Computed values

## orthorhombic NiGe (space group Pnma), (100) surface, 8.0 Å film
SevenNet-l3i5 (machine-learned potential) results
surface energy: 1.34 J/m²

## Ba5 Nb2 O15 Ta2 (space group P-3m1)
GGA-PBEsol results
mean electron effective mass: 0.83 electron masses

## Bi1 Ga1 Mg4 (space group R-3m), silver substituting for magnesium (AgMg) (10-fold site), 1 out of 16
GGA-PBEsol results
density of states within about 0.4 eV of the Fermi level: 0.182 states/eV per atom

## Ge1 Ni1 Pd1 (space group P4/nmm)
GGA-PBE results
remark: doubtful: it includes the strain energy of another functional's geometry
formation energy: -0.44 eV per atom